First-principles data

compound, space group, system, functional, remark, electron affinity [eV]
MgCd₂S₃, Cmc2₁, "(100) surface, 12.2 Å film", WC, -, 3.89
Cs₂AgAuCl₂Br₄, I4/mmm, "(100) surface, 15.1 Å film", r2SCAN, -, 5.28
Li2O, P42/mnm, "(001) surface, 10.7 Å film", HSE06, -, 1.39
CdI2-type SiS2, P-3m1, "sheet, 1 layer", rMS-RPBEl, -, 4.60
Rb3Li2I5, Immm, "(010) surface, 9.1 Å film", r2SCAN+D3(BJ)-ATM, -, 1.58
layered perovskite K₂NiF₄, -, "(001) surface, 6.5 Å film", sX-LDA, not the ground state, 0.77
Sc2InN3, P4/nmm, "(100) surface, 9.6 Å film", HSE06, -, 3.19
ScInS₃, P2₁/m, "2D form, 1 layer", r2SCAN+rVV10, -, 4.61